First-principles data

rSCAN predicts that TaNbN2 in Pc has a mixing enthalpy with respect to I41md NbN and I41md TaN of -0.923 meV/atom.